GW (G0W0@r2SCAN) run on sulfur dioxide (SO2) [Aea2], under 1 GPa finished: computed direct gap Eg,dir = 7.213 eV
hybrid DFT (HSE06) run on Cd2Be3Se5 [I-4m2] finished: computed direct gap Eg,dir = 2.744 eV, harmonic average of the effective mass of holes over crystal directions = 0.369 m0
hybrid DFT (HSE06) run on CaNa2Se2 [P-3m1], on the lattice of CaAg2Se2 finished: computed direct gap Eg,dir = 3.787 eV, harmonic average of the effective mass of holes over crystal directions = 1.107 m0
TASK run on SrSiO3 [Pm-3m], -1.5% biaxial strain in the (001) plane finished: computed direct gap Eg,dir = 6.204 eV
DFT (LDA) run on CuScTe2 [I-42d] finished: computed direct gap Eg,dir = 1.183 eV
DD-r2SCANH run on Cs2PdZnBr6 [I4/mmm] finished: computed direct gap Eg,dir = 3.144 eV, median optical transition energy = 9.234 eV
hybrid DFT (HSE06) run on Sn2Ge2SeTe3 [Pm], +1.6% [010] uniaxial strain finished: computed direct gap Eg,dir = 0.833 eV
CAM-B3LYP run on KBaBi [F-43m] finished: computed direct gap Eg,dir = 4.055 eV, shear modulus (VRH average) = 10.67 GPa, VRH Young's modulus = 27.05 GPa, second-order elastic constant C11 = 36.24 GPa, second-order elastic constant C12 = 10.91 GPa, second-order elastic constant C44 = 9.52 GPa
HSE06+D3(BJ) run on IrSeBr [Pmmn], under 2 GPa finished: computed direct gap Eg,dir = 0.676 eV
DD-r2SCANH run on KCdInCl6 [P312] finished: computed direct gap Eg,dir = 6.934 eV
DFT (PBEsol) run on Pb2Zn2S3Te [R3m] (remark: doubtful: the gap is so narrow that the bands may be crossed or inverted) finished: computed direct gap Eg,dir = 0.845 eV
DFT (r2SCAN) run on wurtz-stannite AgCd2GaS4, biaxial ε∥ = -4.5%, (001) plane finished: computed direct gap Eg,dir = 1.412 eV [observed: unstrained AgCd2GaS4 (orthorhombic, Pmn21): optical gap 2.15 eV (300 K)]